Gd3Te4 [I4/mmm, #139] by r2SCAN+rVV10 -> max. atomic moment 7.06 μ_B, magnetization 0.00 T, spin polarization ratio at the Fermi energy (absolute value) 0.00 %, magnetic energy difference ΔE = E_other − EFM (lowest-energy other order) -13 meV per magnetic atom